First-principles data

near-interfacial V_O defect with one H atom added, a-Al$_{2}$O$_{3}$ on a-In$_{3}$GaZn$_{2}$O$_{8}$, within non-crystalline In$_{3}$GaZn$_{2}$O$_{8}$, 0.6 Å from interface no. 2 | r²SCAN (remark: one site in one model; a lower structure may be missing; the passivant doesn't stay bonded at the defect; not checked against measurements) | E$_{b}$(H) referenced to H interstitial 5.3 Å inside a-In$_{3}$GaZn$_{2}$O$_{8}$, bound > 0, E$_{F}$ = E$_{V}$ of a-In$_{3}$GaZn$_{2}$O$_{8}$: -0.85 eV | hydrogen binding energy with respect to interstitial H 5.3 Å into amorphous In$_{3}$GaZn$_{2}$O$_{8}$ (positive = bound), Fermi level in the middle of the amorphous In$_{3}$GaZn$_{2}$O$_{8}$ band gap: -0.85 eV